| crystal | system | theory | remark | result |
|---|---|---|---|---|
| m-Hf0.5Zr0.5O2 (010) slab in vacuum (P21/c, 6 cation layers) | alternating planes of hafnium and zirconium, uptake of 3 H2O per 27 Å² cell on each face | r²SCAN+rVV10 | not checked against measurements; some molecules are loosely bound and turn easily; sensitive to the arrangement of H | ECN of cation layer 1 from the higher-vacuum-level face 6.8; ECN of cation layer 2 from the higher-vacuum-level face 6.8; ECN of cation layer 3 from the higher-vacuum-level face 6.8; ECN of cation layer 4 from the higher-vacuum-level face 6.8; ECN of cation layer 5 from the higher-vacuum-level face 6.8; ECN of cation layer 6 from the higher-vacuum-level face 6.8 |
| m-HfO2 (-101) slab in vacuum (P21/c, 8 cation layers) | double-sided H2O adsorption, 4 per side per 35 Å² cell | r²SCAN+rVV10 | not checked against measurements | ECoN in cation layer 1 from the surface (mean of both sides) 6.6; ECoN in cation layer 2 from the surface (mean of both sides) 6.8; ECoN in cation layer 3 from the surface (mean of both sides) 6.7; ECoN in cation layer 4 from the surface (mean of both sides) 6.8 |
| a free-standing (-101) film of 4 cation layers cut from monoclinic (P21/c) ZrO2 | bare | r²SCAN+rVV10 | not checked against measurements; the film left that phase as it relaxed, and what it became depends on the search | ECoN in cation layer 1 from the surface (mean of both sides) 5.0; ECoN in cation layer 2 from the surface (mean of both sides) 7.2 |
| freestanding anatase-phase (I41/amd) TiO2 nanosheet with (112) faces and 6 cation layers | double-sided H2O adsorption, 1 per side per 29 Å² cell | r²SCAN+rVV10 | not checked against measurements | ECoN in cation layer 1 from the surface (mean of both sides) 4.7; ECoN in cation layer 2 from the surface (mean of both sides) 5.9; ECoN in cation layer 3 from the surface (mean of both sides) 6.0 |